DFT results

formula & case & method & remark & infrared intensity (per cell, field normal to the surface) [km/mol] \\
\hline
(101) surface of α-cristobalite SiO$_2$ with 4.9 Q³ silanols/nm² & band of the O-H stretch of weakly hydrogen-bonded OH bonded to Si (the higher in wavenumber of 2 such; one mode per cell) at the reacting site before the step O-SiMe3* + Sn(NMe2)4 → O-Sn(NMe2)3* + SiMe3(NMe2) (earlier: SiMe3(NMe2) binds at O-H and loses NMe2 as HNMe2), 1.6 nm² surface cell & PBEsol & not checked against measurements & 0.3 \\